First-principles data

Q: What does PBEsol give for a Ge dopant on a B site in Mg3BN3 in P4/mmm, tetragonal (on 1 of 8 sublattice sites) (remark: doubtful)?
A: The total magnetization of the cell is 1 μ_B.

Q: What does r2SCAN give for Cs3Rb2CuBiSb in R3m, rhombohedral?
A: The mean atomic volume is 43.3 Å³ per atom.

Task: estimate the HSE03 result for the (111) surface of Ti3In in Pm-3m (11.9 Å film).
Answer: DOS near EF (about ±0.2 eV) 1.101 states/eV per atom

Task: estimate the r2SCAN result for a neutral missing Ga atom in Zr3Ru4Ga in P4/mmm, tetragonal (32-atom host supercell).
Answer: maximum host-atom displacement 0.088 Å